Simulation summary

ScAlGa2S6 in R3, rhombohedral / HSE06 (remark: doubtful: it includes the strain energy of another functional's geometry) / energy of mixing from ScGaS3 and AlGaS3 in the R3c structure: 5.909 meV/atom